Simulation summary

1. VRuCoGa (P4mm), (110) surface, 8.4 Å thick film: DFT-PBEsol work function 4.80 eV